The reaction Ga(CH3)3(g) + NH2* → NH(Ga(CH3)2)* + CH4(g) (exchange with a surface group; the two bonds swap partners) at a surface Ga atom on otherwise hydrogen-covered GaN(0001) surface (H-covered to 0.75 monolayer, next to an H-covered Ga, 1.05 nm² periodic surface cell) was studied in r2SCAN+rVV10 (remark: not checked against measurements; other bonds change too; the surface rearranged as it relaxed), where its net reaction energy including product desorption, from separated reactants to separated products equals -1.00 eV, its product-complex energy relative to the separated reactants (products adsorbed, not yet desorbed) equals -1.14 eV and its energy of desorption of the gaseous product equals 0.14 eV.
Within optB88-vdW//r2SCAN+rVV10, the reaction MoCl5 → MoCl5* (between the inhibitors) at a full inhibitor layer of butanal (bound by butanal → C4H7O* + ½ H2; 5.9 per nm²), less one molecule per cell, on clean molybdenum (110) surface (1.54 nm² of surface per supercell) (remark: not checked against measurements; other bonds change too; the inhibitors move aside, over an unknown barrier) is found to have a final-state energy with products adsorbed, relative to reactants at infinite separation of -1.59 eV.
Within HSE06-D3(BJ)//r2SCAN+rVV10, the reaction O-H* + MoF6 → O-MoF5* + HF on fully OH-covered 4H-SiC(0001) with one OH on each top Si site (0.98 nm² of surface per supercell) (remark: not checked against measurements; on the hexagonally stacked one of this polytype's two terraces) is found to have a final-state energy with products adsorbed, relative to reactants at infinite separation of -0.48 eV, a net reaction energy with reactants and products at infinite separation of -0.10 eV and an energy required to desorb the gaseous product of 0.38 eV.
the reaction AlH(CH3)2F* + IrF5* → Al(CH3)2F* + IrHF5* on Al/Ir-terminated IrAl(110) was studied in r2SCAN+rVV10//rev-vdW-DF2 (remark: this method puts whole depositions too far uphill; a bond is so stretched that an adsorbate may be little more than its pieces), where its ΔE_rxn (species adsorbed separately) equals 0.97 eV.
Within optB88-vdW//rev-vdW-DF2, the splitting of surface-bound BH into boron and hydrogen adatoms on the (111) face of rhodium precovered with 13.9 fluorine atoms per square nanometer (slab area 1.01 × 10⁻¹⁴ cm² per cell) (remark: not checked against measurements; an adsorbed state may be short-lived; an adsorbed atom has sunk below the surface) is found to have a ΔE_rxn (species adsorbed separately) of 1.63 eV.
the reaction Ti(N(CH3)2)2(NH3)* → Ti(HN(CH3)2)(N(CH3)2)(NH2)* on N/Ti-terminated TiN(100) was studied in r2SCAN+rVV10//rev-vdW-DF2 (remark: this method puts whole depositions too far uphill), where its ΔE_rxn (species adsorbed separately) equals -0.06 eV.
The reaction RuO4 → RuO3* + O* at a full inhibitor layer of hexafluoroacetylacetone (enol) (bound by Hhfac → C5HO2F6* + ½ H2; 2.5 per nm²), less one molecule per cell, on clean ruthenium (0001) surface (1.57 nm² of surface per supercell) was studied in optB88-vdW//r2SCAN+rVV10 (remark: not checked against measurements; the inhibitors move aside, over an unknown barrier), where its final-state energy with products adsorbed, relative to reactants at infinite separation equals -4.45 eV.
Within HSE06-D3(BJ)//r2SCAN+rVV10, the reaction H* + H* → H2(g) (recombinative desorption) at two neighbouring top atoms (Ga-H and Ga-H) on H-covered GaN(0001), with one In atom in the nearest like top site that isn't bonded to the site (0.75 ML H coverage, 1.05 nm² surface cell) (remark: not checked against measurements; a state may be no true minimum) is found to have a ΔE(ads. products), pre-desorption reaction energy of 2.34 eV and an energy of desorption of the gaseous product of 0.22 eV.